DFT results

We ran r2SCAN+U on CsTlFe2O4 [No. 148] and found that its largest site-resolved magnetic moment is 3.69 μ_B, its Js is 0.00 T and its energy of the lowest non-ferromagnetic order relative to the ferromagnetic state is -324 meV per magnetic atom. When Li3Ni2SbO6 [No. 12] is calculated with PBE, the enthalpy of formation is -1.45 eV/atom. When Gd2BiAuO6 [No. 2] is calculated with r2SCAN, the ρ_calc is 9.39 g/cm3, the decomposition energy (negative if stable) is 35 meV per atom and the cohesion energy is 5.33 eV/atom. When K2TcBr6 [No. 225] is calculated with r2SCAN, the largest site-resolved magnetic moment is 2.21 μ_B, the Js is 0.00 T and the energy of the lowest non-ferromagnetic order relative to the ferromagnetic state is -12 meV per magnetic atom. We ran r2SCAN+rVV10 on LaAcCl6 [No. 147] and found that its calculated Eg is 4.50 eV. When KSb2F11 [P-1] is calculated with r2SCAN, the atomic volume is 14.6 Å^3/atom. When NaNbO2 [No. 187] is calculated with HSE06, the calculated Eg is 2.14 eV. We ran PBEsol on Ti2MoZn [No. 225] and found that its logarithmic average phonon frequency ω_log is 19.1 meV, its London magnetic penetration depth of the defect-free crystal is 60 nm, its intrinsic coherence length ξ0 is 28 nm, its superconducting gap variation over the Fermi surface is 27 % and its twice the first moment of the Eliashberg function α²F(ω) is 394 meV².